{"formula": "Au₆Pd₂Cr", "sg": "C2/m", "xc": "DFT-LDA", "remark": "not the ground state", "magnetization M [μB/atom]": 0.4}
{"formula": "Al₆Cu₆Ti", "sg": "C2/m", "case": "neutral Cu vacancy (VCu) (site 1 of 2), 26-atom supercell, referenced to the pure elements", "xc": "MS1", "remark": "doubtful: it includes the strain energy of another functional's geometry", "formation energy E_f [eV]": 1.4}
{"formula": "HgIn₄Se₃(110)", "sg": "Pmn2₁", "case": "12.0 Å slab", "xc": "HSE06 hybrid DFT", "remark": "doubtful: it includes the strain energy of another functional's geometry", "surface energy γ [J/m²]": 0.3}
{"formula": "Cd3HgO4", "sg": "Pmn21", "case": "(110) surface, 9.6 Å film", "xc": "DFT-LDA", "remark": "doubtful: it includes the strain energy of another functional's geometry", "surface energy γ [J/m²]": 1.0}
{"formula": "AlSiO₃(10-10)", "sg": "P-31m", "case": "16.4 Å slab", "xc": "vdW-DF3-opt2", "remark": "doubtful: it includes the strain energy of another functional's geometry", "surface energy γ [J/m²]": 1.6}
{"formula": "AgSr₂LiO₄", "sg": "P4/mmm", "case": "neutral Ag-on-Li antisite defect (AgLi), 32 atoms per supercell", "xc": "r2SCAN meta-GGA", "avg. 1NN radial relaxation around the defect (+ outward, − inward) [Å]": 0.015, "maximum host-atom displacement [Å]": 0.082}
{"formula": "CeKSe₄(100)", "sg": "P4/nbm", "case": "9.4 Å slab", "xc": "DFT (PBEsol)", "magnetization M [μB/atom]": 0.2}
{"formula": "Pd₉TaMg₂", "sg": "P4/mmm", "case": "neutral H at an interstitial site (Hᵢ), 24-atom supercell, referenced to the pure elements", "xc": "r2SCAN meta-GGA", "formation energy E_f [eV]": -0.5}
{"formula": "Pd₂Li", "sg": "Fd-3m", "case": "Au atom occupying a Li lattice site (AuLi), substitution level 1/8", "xc": "AM05", "remark": "doubtful: it includes the strain energy of another functional's geometry", "substitution energy E_sub [eV]": 0.9}
{"formula": "Al₃MnSc₃Si₂", "sg": "P31m", "case": "neutral Sc vacancy (VSc), 27-atom supercell, referenced to the pure elements", "xc": "DFT (PBEsol)", "remark": "not the ground state", "formation energy E_f [eV]": 3.5}
{"formula": "AlAg(001)", "sg": "P2₁/m", "case": "13.3 Å slab", "xc": "r2SCAN meta-GGA", "surface energy γ [J/m²]": 1.0}
{"formula": "tetragonal yttrium disilicide", "case": "Ta atom occupying an Y lattice site (TaY), Ta doping level: 25%", "xc": "r2SCAN meta-GGA", "average distance from the dopant site to its 12 nearest neighbors [Å]": 3.008, "relative variation of the volume per atom [%]": -1.489}